r2SCAN-D4/SMD//B3LYP-D4 with no outer waters gives the binding of F⁻ to [GeF4(H2O)2] in water to give [GeF5(H2O)]⁻ and H2O (remark: the same calculation in ωB97M-V/SMD missed its lab check; the method's mean absolute error on like measurements is 8.8 log units) a log K for binding at 25 °C of 21.9.

ωB97M-V/SMD//B3LYP-D4 with 12 explicit outer waters predicts that the reaction [Cu(H2O)4]⁺ + C2H8N2 ⇌ [Cu(C2H8N2)(H2O)]⁺ + 3 H2O in water (ligand, in any protonation state: ethylenediamine) (remark: this method missed its lab check; the method's mean absolute error on like measurements is 1.8 log units; a structure keeps a stray imaginary mode) has a log K for binding at 25 °C of 7.7 and a standard free energy of reaction (ΔG°_r, 25 °C) of -43.9 kJ mol⁻¹.

r2SCAN-D4/SMD//B3LYP-D4 with no outer waters predicts that [Mg(H2O)6]²⁺ + HPO4²⁻ = [Mg(HPO4)(H2O)5] + H2O (aqueous) (ligand, in any protonation state: phosphate) (remark: the same calculation in ωB97M-V/SMD missed its lab check; the method's mean absolute error on like measurements is 8.8 log units) has a log K for binding at 25 °C of 12.0.

r2SCAN-D4/SMD//B3LYP-D4 with 12 explicit outer waters predicts that [In(H2O)6]^3+ + C3H6NO2^- <=> [In(C3H7NO2)(OH)(H2O)4]^2+ + H2O (aqueous) (ligand, in any protonation state: β-alaninate) (remark: the same calculation in ωB97M-V/SMD missed its lab check; the method's mean absolute error on like measurements is 1.9 log units) has a log K for binding at 25 °C of 10.1.

ωB97M-V/SMD//B3LYP-D4 with no outer waters gives the binding of F⁻ to [YF3(H2O)4] in water to give [YF4(H2O)3]⁻ and H2O (remark: this method missed its lab check; the method's mean absolute error on like measurements is 8.1 log units) a log K for binding at 25 °C of 11.1 and a standard free energy of reaction (ΔG°_r, 25 °C) of -63.1 kJ mol⁻¹.

ωB97M-V/SMD//B3LYP-D4 with no outer waters predicts that the aqueous equilibrium [Ca(H2O)9]²⁺ + HO2⁻ ⇌ [Ca(HO2)(H2O)6]⁺ + 3 H2O (ligand, in any protonation state: peroxide) (remark: this method missed its lab check; the method's mean absolute error on like measurements is 8.1 log units) has a log K for binding at 25 °C of 10.5 and a standard free energy of reaction (ΔG°_r, 25 °C) of -59.9 kJ mol⁻¹.

r2SCAN-D4/SMD//B3LYP-D4 with no outer waters gives the aqueous equilibrium [Ga(H2O)6]³⁺ + C2H2O2S²⁻ ⇌ [Ga(C2H2O2S)(H2O)4]⁺ + 2 H2O (ligand, in any protonation state: thioglycolate) (remark: the same calculation in ωB97M-V/SMD missed its lab check; the method's mean absolute error on like measurements is 8.8 log units) a log K for binding at 25 °C of 36.6.

r2SCAN-D4/SMD//B3LYP-D4 with 12 explicit outer waters predicts that the displacement of one H2O from aqueous [Ru(H2O)6]³⁺ by C4H2O4²⁻ to form [Ru(C4H3O4)(OH)(H2O)4]⁺ (ligand, in any protonation state: maleate) (remark: the same calculation in ωB97M-V/SMD missed its lab check; the method's mean absolute error on like measurements is 1.9 log units) has a log K for binding at 25 °C of 7.4.

ωB97M-V/SMD//B3LYP-D4 with no outer waters predicts that the reaction [Co(H2O)6]²⁺ + C2H8N2 ⇌ [Co(C2H8N2)(H2O)4]²⁺ + 2 H2O in aqueous solution (ligand, in any protonation state: ethylenediamine) (remark: this method missed its lab check; the method's mean absolute error on like measurements is 8.1 log units) has a log K for binding at 25 °C of 11.9 and a standard free energy of reaction (ΔG°_r, 25 °C) of -67.8 kJ mol⁻¹.

ωB97M-V/SMD//B3LYP-D4 with no outer waters predicts that [Cr(H2O)6]^3+ + C2H3O2^- <=> [Cr(C2H3O2)(H2O)5]^2+ + H2O (aqueous) (ligand, in any protonation state: acetate) (remark: this method missed its lab check; the method's mean absolute error on like measurements is 8.1 log units) has a log K for binding at 25 °C of 15.3 and a standard free energy of reaction (ΔG°_r, 25 °C) of -87.3 kJ mol⁻¹.

ωB97M-V/C-PCM//B3LYP-D4 with no outer waters predicts that the aqueous equilibrium [Cu(H2O)6]²⁺ + CH4N2S ⇌ [Cu(CH4N2S)(H2O)5]²⁺ + H2O (ligand, in any protonation state: thiourea) (remark: the same calculation in ωB97M-V/SMD missed its lab check; a structure keeps a stray imaginary mode) has a log K for binding at 25 °C of 3.1.

PBE0-D3(BJ)/SMD//B3LYP-D4 with no outer waters predicts that the aqueous-phase ligand exchange [Zn(H2O)6]²⁺ + C6H5O7³⁻ → [Zn(C6H5O7)(H2O)3]⁻ + 3 H2O (ligand, in any protonation state: citrate) (remark: the same calculation in ωB97M-V/SMD missed its lab check; the method's mean absolute error on like measurements is 8.8 log units) has a log K for binding at 25 °C of 20.2.

r2SCAN-D4/SMD//B3LYP-D4 with no outer waters predicts that the aqueous equilibrium [CrCl2(H2O)4]⁺ + Cl⁻ ⇌ [CrCl3(H2O)3] + H2O (remark: the same calculation in ωB97M-V/SMD missed its lab check; the method's mean absolute error on like measurements is 8.8 log units) has a log K for binding at 25 °C of 8.8.

PBE0-D3(BJ)/SMD//B3LYP-D4 with no outer waters predicts that the aqueous equilibrium [Al(H2O)6]³⁺ + C6H5O7³⁻ ⇌ [Al(C6H5O7)(H2O)3] + 3 H2O (ligand, in any protonation state: citrate) (remark: the same calculation in ωB97M-V/SMD missed its lab check; the method's mean absolute error on like measurements is 8.8 log units) has a log K for binding at 25 °C of 36.7.

LC-ωPBE-D3(BJ)/SMD//B3LYP-D4 with no outer waters predicts that the aqueous equilibrium [Cu(H2O)4]⁺ + C6H6NO6³⁻ ⇌ [Cu(C6H6NO6)(H2O)]²⁻ + 3 H2O (ligand, in any protonation state: nitrilotriacetate) (remark: the same calculation in ωB97M-V/SMD missed its lab check; the method's mean absolute error on like measurements is 8.8 log units) has a log K for binding at 25 °C of 18.9.

PBE0-D3(BJ)/SMD//B3LYP-D4 with 12 explicit outer waters gives the reaction [Ni(H2O)6]²⁺ + C2H6O2 ⇌ [Ni(C2H6O2)(H2O)4]²⁺ + 2 H2O in aqueous solution (ligand, in any protonation state: ethylene glycol) (remark: the same calculation in ωB97M-V/SMD missed its lab check; the method's mean absolute error on like measurements is 2.2 log units) a log K for binding at 25 °C of 2.9.

PBE0-D3(BJ)/SMD//B3LYP-D4 with 12 explicit outer waters gives the aqueous equilibrium [Ga(H2O)6]³⁺ + C2H3O2⁻ ⇌ [Ga(C2H3O2)(H2O)5]²⁺ + H2O (ligand, in any protonation state: acetate) (remark: the same calculation in ωB97M-V/SMD missed its lab check; the method's mean absolute error on like measurements is 2.2 log units; a structure keeps a stray imaginary mode) a log K for binding at 25 °C of 5.3.

PBE0-D3(BJ)/SMD//B3LYP-D4 with 12 explicit outer waters gives the reaction [Hg(H2O)6]²⁺ + C2H8N2 ⇌ [Hg(C2H8N2)(H2O)4]²⁺ + 2 H2O in aqueous solution (ligand, in any protonation state: ethylenediamine) (remark: the same calculation in ωB97M-V/SMD missed its lab check; the method's mean absolute error on like measurements is 2.2 log units; a structure keeps a stray imaginary mode) a log K for binding at 25 °C of 14.3.

ωB97M-V/SMD//B3LYP-D4 with no outer waters gives the complexation equilibrium [Sn(H2O)5]²⁺ + C2H3O2⁻ ⇌ [Sn(C2H4O2)(OH)(H2O)2]⁺ + 2 H2O in water (ligand, in any protonation state: acetate) (remark: this method missed its lab check; the method's mean absolute error on like measurements is 8.1 log units) a log K for binding at 25 °C of 10.3 and a standard free energy of reaction (ΔG°_r, 25 °C) of -58.5 kJ mol⁻¹.

LC-ωPBE-D3(BJ)/SMD//B3LYP-D4 with no outer waters gives the displacement of one H2O from aqueous [Ga(H2O)6]³⁺ by CO3²⁻ to form [Ga(HCO3)(OH)(H2O)4]⁺ (ligand, in any protonation state: carbonate) (remark: the same calculation in ωB97M-V/SMD missed its lab check; the method's mean absolute error on like measurements is 8.8 log units) a log K for binding at 25 °C of 29.9.

ωB97M-V/C-PCM//B3LYP-D4 with no outer waters predicts that the ligand substitution reaction [Fe(H2O)6]³⁺ + C2H7NO → [Fe(C2H7NO)(H2O)5]³⁺ + H2O in water (ligand, in any protonation state: ethanolamine) (remark: the same calculation in ωB97M-V/SMD missed its lab check) has a log K for binding at 25 °C of 17.3.

LC-ωPBE-D3(BJ)/SMD//B3LYP-D4 with no outer waters gives the aqueous equilibrium [Au(H2O)4]³⁺ + C2H3N3 ⇌ [Au(C2H3N3)(H2O)3]³⁺ + H2O (ligand, in any protonation state: 1,2,4-triazole) (remark: the same calculation in ωB97M-V/SMD missed its lab check; the method's mean absolute error on like measurements is 8.8 log units) a log K for binding at 25 °C of 17.5.

ωB97M-V/SMD//B3LYP-D4 with 12 explicit outer waters plus a DLPNO-CCSD(T) correction found without them predicts that the binding of F⁻ to [PbF2(H2O)] in water to give [PbF3]⁻ and H2O (remark: the same calculation in ωB97M-V/SMD missed its lab check; the method's mean absolute error on like measurements is 2.3 log units) has a log K for binding at 25 °C of 1.8.

PBE0-D3(BJ)/SMD//B3LYP-D4 with no outer waters gives the aqueous equilibrium [Sn(H2O)5]²⁺ + C2H4O7P2⁴⁻ ⇌ [Sn(C2H4O7P2)(H2O)2]²⁻ + 3 H2O (ligand, in any protonation state: 1-hydroxyethane-1,1-diphosphonate) (remark: the same calculation in ωB97M-V/SMD missed its lab check; the method's mean absolute error on like measurements is 8.8 log units) a log K for binding at 25 °C of 42.6.